Computed values

Q: What does PBEsol give for S_B in tungsten monoboride (WB) (space group C2/c, monoclinic) (1/14 substitution)?
A: The mean density of states in a window of roughly ±0.4 eV centred on EF is 0.379 states/eV per atom.

Q: What does HSE06 give for Sr2PdNiAs4 (space group Pm) (remark: doubtful: the average over energy may be far from the value at the Fermi level itself, and can even change the other way)?
A: The mean density of states in a window of roughly ±0.4 eV centred on EF is 0.300 states/eV per atom.

Task: estimate the PBEsol+D3(BJ) result for neutral H_i in Mg5AgSn4 (space group P4/mmm, tetragonal) (calculated in a cell of 40 atoms).
Answer: mean density of states in a window of roughly ±0.4 eV centred on EF 0.416 states/eV per atom

Task: estimate the r2SCAN result for neutral v_Ag (11-fold site) in Ag5ZnIn (space group P4/mmm, tetragonal) (calculated in a cell of 28 atoms).
Answer: mean density of states in a window of roughly ±0.4 eV centred on EF 0.328 states/eV per atom

Task: estimate the HISS result for a neutral Sb vacancy in Ni3Sb (space group I4/mmm) (32-atom cell).
Answer: mean density of states in a window of roughly ±0.4 eV centred on EF 0.531 states/eV per atom

Q: What does PBEsol give for neutral v_Ga (site 3 of 3) in Sr2PtZn3Ga4 (space group P-4m2, tetragonal) (calculated in a cell of 30 atoms)?
A: The mean density of states in a window of roughly ±0.4 eV centred on EF is 0.442 states/eV per atom.

Task: estimate the optPBE-vdW result for Nb substituting for Mg in AlB2-type MgB2 (space group P6/mmm) (25% Nb).
Answer: mean density of states in a window of roughly ±0.4 eV centred on EF 0.289 states/eV per atom

Q: What does HSE06 give for Au8CuSn2 (space group C2/m, monoclinic)?
A: The mean density of states in a window of roughly ±0.4 eV centred on EF is 0.271 states/eV per atom.